Calculations on the reaction NiCp(NO)* → Ni(NO)* + (Cp)* on Ni/Si-terminated NiSi(111) precovered with 5.2 CH3 per nm² (in-plane cell area 1.16 nm²) with harmonic transition-state theory on rev-vdW-DF2 (remark: this method missed its lab check on clean surfaces' barriers; the layer rearranges into a higher form than its reference, and a lower one may exist; an adsorbed state may be short-lived; a lower path may have been missed; may be too fast, as any rise to the separated fragments isn't counted) yield a log10(kf/s⁻¹) at 200 °C of -4.9, a log10(kf/s⁻¹) at 300 °C of -1.5 and a log10(kf/s⁻¹) at 400 °C of 0.8.

Calculations on the reaction Si2Cl6* → SiCl2SiCl3* + Cl* on Si-terminated CoSi2(111) precovered with 3.4 acac per nm² (1.49 nm² cell, acac: acetylacetonate) with harmonic transition-state theory on r²SCAN+rVV10//rev-vdW-DF2 (remark: the same calculation in rev-vdW-DF2 missed its lab check on clean surfaces' barriers; the surface itself rearranges; the layer rearranges into a lower form than its reference; the layer has a lower arrangement that the search missed; counts from the reactant's rearranged layer; the top may be too high, as its layer is in a higher form than the reactant's; the barrier may be too low, as DFT didn't follow the whole path; may be too fast, as any rise to the separated fragments isn't counted) yield a log10(kf/s⁻¹) at 200 °C of -8.1, a log10(kf/s⁻¹) at 300 °C of -4.5 and a log10(kf/s⁻¹) at 400 °C of -1.9.

With harmonic transition-state theory on r²SCAN+rVV10//rev-vdW-DF2, we obtain for CHCCHC(ads) → CCHC(ads) + CH(ads) on O-covered Ir(111), initial O coverage 5.8 atoms nm⁻² (in-plane cell area 1.03 nm²) (remark: the same calculation in rev-vdW-DF2 missed its lab check on clean surfaces' barriers; the barrier may be too high, as the path starts above the reactants' lowest state; the layer rearranges into a higher form than its reference, and a lower one may exist) a log10(kf/s⁻¹) at 200 °C of -4.8, a log10(kf/s⁻¹) at 300 °C of -1.7, a log10(kf/s⁻¹) at 400 °C of 0.5 and a log₁₀(k_−1/s⁻¹), reverse step, per site with θ = 1 for each reacting adsorbate, T = 300 °C of -1.9.

With harmonic transition-state theory on optB88-vdW//rev-vdW-DF2, we obtain for H2O(ads) → OH(ads) + H(ads) on acetylacetonate-covered Rh(211) (1.7 ligands/nm²) (1.78 nm² cell, acac: acetylacetonate) (remark: the same calculation in rev-vdW-DF2 missed its lab check on clean surfaces' barriers) a log10(kf/s⁻¹) at 200 °C of 5.2, a log10(kf/s⁻¹) at 300 °C of 6.6, a log10(kf/s⁻¹) at 400 °C of 7.5 and a log₁₀(k_−1/s⁻¹), reverse step, per site with θ = 1 for each reacting adsorbate, T = 300 °C of 3.6.

With harmonic transition-state theory on rev-vdW-DF2, we obtain for the Mo(C6H6)2* → Mo(C6H6)* + C6H6* step on Si-terminated tetragonal-phase MoSi2(112) at an H pre-coverage of 4.8 nm⁻² (in-plane cell area 1.65 nm²) (remark: this method missed its lab check on clean surfaces' barriers; the path may rise further; only an estimate, as no saddle converged; may be too fast, as any rise to the separated fragments isn't counted) a log10(kf/s⁻¹) at 200 °C of -7.6, a log10(kf/s⁻¹) at 300 °C of -4.1, a log10(kf/s⁻¹) at 400 °C of -1.6 and a log10 of the reactive sticking probability at 300 °C, assuming no blocking by the layer of -11.6.

With harmonic transition-state theory on r²SCAN+rVV10//rev-vdW-DF2, we obtain for the reaction H2O2* → 2 OH* on Mo(110) precovered with 10.7 O per nm² (1.12 nm² cell) (remark: the same calculation in rev-vdW-DF2 missed its lab check on clean surfaces' barriers; an adsorbed state may be short-lived; the layer has a lower arrangement that the search missed; no saddle, as the path falls straight to the products) a log10(kf/s⁻¹) at 200 °C of 13.0, a log10(kf/s⁻¹) at 300 °C of 13.1 and a log10(kf/s⁻¹) at 400 °C of 13.1.

Calculations on the reaction Ru(C2H5)Cp(CO)2* → RuCp(CO)2* + C2H5* on Ru(0001) precovered with 7.5 NH per nm² (1.59 nm² cell) with harmonic transition-state theory on RPBE//rev-vdW-DF2 (remark: the layer has a lower arrangement that the search missed; may be too fast, as any rise to the separated fragments isn't counted; the reactant is unbound in this method, so this means little) yield a log10(kf/s⁻¹) at 200 °C of -0.2, a log10(kf/s⁻¹) at 300 °C of 2.1 and a log10(kf/s⁻¹) at 400 °C of 3.8.

With harmonic transition-state theory on rev-vdW-DF2, we obtain for the reaction SiH2I2* → SiHI2* + H* on Si-terminated MnP-type RhSi(011) (axes b < a < c) precovered with 4.4 PF3 per nm² (in-plane cell area 1.58 nm²) (remark: this method missed its lab check on clean surfaces' barriers) a log10(kf/s⁻¹) at 200 °C of 3.2, a log10(kf/s⁻¹) at 300 °C of 4.7, a log10(kf/s⁻¹) at 400 °C of 5.8, a log₁₀(k_−1/s⁻¹), reverse step, per site with θ = 1 for each reacting adsorbate, T = 300 °C of 4.2 and a log10 of the reactive sticking probability at 300 °C, assuming no blocking by the layer of -9.5.

With harmonic transition-state theory on RPBE//rev-vdW-DF2, we obtain for the reaction dmap* → CH3N(CH2)CH2CH(CH3)O* + H* on Al/Cu-terminated θ-CuAl2(101) (dmap: 1-dimethylamino-2-propoxide) a log10(kf/s⁻¹) at 200 °C of -5.5, a log10(kf/s⁻¹) at 300 °C of -2.3 and a log10(kf/s⁻¹) at 400 °C of -0.1.

With harmonic transition-state theory on r²SCAN+rVV10//rev-vdW-DF2, we obtain for the reaction Zr(CH3O)(MeCp)* → Zr(CH3O)* + (MeCp)* on Al-terminated D023-ZrAl3(110) (remark: the same calculation in rev-vdW-DF2 missed its lab check on barriers; DFT didn't follow the whole path; the saddle is mainly another motion than the bond's breaking) a log10(kf/s⁻¹) at 200 °C of -7.7, a log10(kf/s⁻¹) at 300 °C of -3.8, a log10(kf/s⁻¹) at 400 °C of -1.1 and a log₁₀(k_−1/s⁻¹), reverse step, per site with θ = 1 for each reacting adsorbate, T = 300 °C of 7.4.

Calculations on the reaction Co(iPr-amd)2* → Co(CH3CH(CH2)NC(CH3)NCH(CH3)CH3)(iPr-amd)* + H* on Co/Si-terminated CoSi(100) precovered with 20.5 Co per nm² (1.56 nm² cell, iPr-amd: N,N'-diisopropylacetamidinate) with harmonic transition-state theory on RPBE//rev-vdW-DF2 (remark: may include the slab's own magnetism; may be too fast, as any rise to the separated fragments isn't counted; may be bound too weakly, as this method favours another spin) yield a log10(kf/s⁻¹) at 200 °C of 5.2, a log10(kf/s⁻¹) at 300 °C of 6.5, a log10(kf/s⁻¹) at 400 °C of 7.4 and a log10 γ at 300 °C, γ = reaction probability per gas-surface collision of -11.5.

Calculations on the reaction Al(CH3CH(CH2)CH3)2Cl* → Al(CH3CH(CH2)CH3)Cl* + CH3CH(CH2)CH3* on Al/Cu-terminated η2-CuAl(001) (axes b < c < a) with harmonic transition-state theory on rev-vdW-DF2 (remark: this method missed its lab check on barriers; no saddle was found on the path) yield a log10(kf/s⁻¹) at 200 °C of 12.0, a log10(kf/s⁻¹) at 300 °C of 12.4, a log10(kf/s⁻¹) at 400 °C of 12.6, a log₁₀(k_−1/s⁻¹), reverse step, per site with θ = 1 for each reacting adsorbate, T = 300 °C of 10.6 and a log10 γ at 300 °C, γ = reaction probability per gas-surface collision of 0.0.

With harmonic transition-state theory on optB88-vdW//rev-vdW-DF2, we obtain for Al(CH3)2Cl(ads) → Al(CH3)2(ads) + Cl(ads) on Al-terminated Al3Ti(110), N(CH3)2-precovered at 3.6 nm⁻² (in-plane cell area 1.4 nm²) (remark: the same calculation in rev-vdW-DF2 missed its lab check on clean surfaces' barriers; an adsorbed state may be short-lived; the layer rearranges into a higher form than its reference, and a lower one may exist; may be too fast, as any rise to the separated fragments isn't counted) a log10(kf/s⁻¹) at 200 °C of 6.4, a log10(kf/s⁻¹) at 300 °C of 7.1 and a log10(kf/s⁻¹) at 400 °C of 7.6.

Calculations on the reaction Ni(Cp)* + H* → Ni* + CpH* on Al-terminated NiAl(100) with harmonic transition-state theory on rev-vdW-DF2 (remark: this method missed its lab check on barriers; the saddle is only one stage's, and another may be higher; DFT didn't follow the whole path) yield a log₁₀(k1/s⁻¹), forward step, per site with θ = 1 for each adsorbed reactant, T = 200 °C of -4.8, a log₁₀(k1/s⁻¹), forward step, per site with θ = 1 for each adsorbed reactant, T = 300 °C of -2.2, a log₁₀(k1/s⁻¹), forward step, per site with θ = 1 for each adsorbed reactant, T = 400 °C of -0.3 and a log₁₀(k_−1/s⁻¹), reverse step, per site with θ = 1 for each reacting adsorbate, T = 300 °C of 1.0.

Calculations on CHC* → C2* + H* on a RuSi(110) slab (CsCl type, Ru/Si-terminated) with a preadsorbed Si coverage of 14.4 nm⁻² (in-plane cell area 0.97 nm²) with harmonic transition-state theory on rev-vdW-DF2 (remark: this method missed its lab check on clean surfaces' barriers; an adsorbed state may be short-lived; the barrier may be too high, as the path starts above the reactants' lowest state; the surface itself rearranges) yield a log10(kf/s⁻¹) at 200 °C of -6.2, a log10(kf/s⁻¹) at 300 °C of -2.7 and a log10(kf/s⁻¹) at 400 °C of -0.2.

Calculations on the surface reaction CH3C_ads → CH2C_ads + H_ads on RuAl(110), Al/Ru termination with harmonic transition-state theory on r²SCAN+rVV10//rev-vdW-DF2 (remark: the same calculation in rev-vdW-DF2 missed its lab check on barriers; the slab's lower magnetic state isn't used) yield a log10(kf/s⁻¹) at 200 °C of 6.9, a log10(kf/s⁻¹) at 300 °C of 7.9, a log10(kf/s⁻¹) at 400 °C of 8.6 and a log₁₀(k_−1/s⁻¹), reverse step, per site with θ = 1 for each reacting adsorbate, T = 300 °C of 7.9.